r²SCAN+rVV10 predicts that the reaction O-H* + SiHCl3 → O-SiHCl2* + HCl on SiO2 (amorphous, dried, strained exposed Si, 1.4 free OH/nm²) (in-plane cell area 1.45 nm²) (remark: not checked against measurements; one patch of a glass that a learned potential made; the slab has a lower form) has a reaction energy from the separated reactants to the adsorbed products of -0.77 eV, a ΔE, separated reactants → separated products of -0.53 eV and an energy of desorption of the volatile product of 0.24 eV.
r²SCAN+rVV10//rev-vdW-DF2 gives the reaction CH3CH(CH3)CH(CH3)CH3* → CH3CH(CH3)C(CH3)CH3* + H* on Ru(10-11) (remark: not checked against measurements) a reaction energy E_rxn, non-interacting separate adsorbates of -0.26 eV.
r²SCAN+rVV10 predicts that the reaction MoCl5 → MoCl4* + Cl* at a full inhibitor layer of hexanethiol (bound by HexSH → C6H13* + S* + ½ H2; 2.6 per nm²) on clean (110) facet of Mo (in-plane cell area 1.54 nm²) (remark: not checked against measurements; other bonds change too; the inhibitors move aside, over an unknown barrier) has a reaction energy from the separated reactants to the adsorbed products of -3.13 eV.
r²SCAN+rVV10 gives the reaction aniline → C6H6N* + H* (by C-H scission) on clean (111) facet of Cu (in-plane cell area 0.88 nm²) (remark: not checked against measurements) a reaction energy from the separated reactants to the adsorbed products of -0.48 eV.
optB88-vdW//rev-vdW-DF2 predicts that the breakup of the adsorbed Ir(hfac)(CO) complex into surface-bound Ir(CO) and hfac fragments on the iridium (111) surface (hfac: hexafluoroacetylacetonate) (remark: this method puts whole depositions too far uphill) has a reaction energy E_rxn, non-interacting separate adsorbates of 0.35 eV.
RPBE//r²SCAN+rVV10 predicts that the etch step HCl(g) → Cl (on 1 Hf) + H (on 1 O) (HCl splitting its H-Cl bond, starting over Hf and O) on m-HfO2(-111), clean surface (1.31 nm² slab cell) (remark: not checked against measurements) has an energy of the product relative to the separated reactants of -1.29 eV.
rev-vdW-DF2 predicts that the elementary step HCO* → CH* + O* on O-covered Rh(111) with 7.9 preadsorbed O atoms per nm² (slab cell with a surface area of 1.01 nm²) (remark: not checked against measurements; the layer rearranges into a higher form than its reference, and a lower one may exist; the search may have missed a lower arrangement of the layer) has a reaction energy E_rxn, non-interacting separate adsorbates of 0.60 eV.